First-principles data

AlGaSb2 (P-4m2) by r²SCAN+D3(BJ) -> mean atomic volume 28.7 Å³ per atom
Ga2ScAlSe6 (R3, rhombohedral) by DFT (PBE) -> mean atomic volume 22.6 Å³ per atom
PdCd3 (Pm-3m) by DFT (PBEsol) -> mean atomic volume 18.1 Å³ per atom
CuAl5 (P2/m, monoclinic) by EAM (force field) -> mean atomic volume 14.5 Å³ per atom
ordered In0.2Ga0.8N (C2/m, monoclinic) by MACE-MPA-0+D3(BJ) (machine-learned potential) -> mean atomic volume 10.1 Å³ per atom
HgCd2S2Se (P3m1, trigonal) by PET-OMat-S (machine-learned potential) -> mean atomic volume 27.6 Å³ per atom
ordered CdTe0.5Se0.5 (P-4m2, tetragonal) by bond-order (force field) -> mean atomic volume 30.6 Å³ per atom
Cs2CaSnBr6 (P4/mmm, tetragonal) by DFT (PBE) -> mean atomic volume 39.9 Å³ per atom
ordered W0.5Mo0.5Te2 (Pmn21, orthorhombic) by r²SCAN+D3(BJ) -> mean atomic volume 26.0 Å³ per atom
GeS2O6 (P21/c, monoclinic) by SevenNet-l3i5 (machine-learned potential) -> mean atomic volume 14.2 Å³ per atom
InAlAsSb (R3m) by SevenNet-l3i5+D3(BJ) (machine-learned potential) -> mean atomic volume 28.9 Å³ per atom
InGa2AlP3Sb (Pm) by AM05 -> mean atomic volume 24.0 Å³ per atom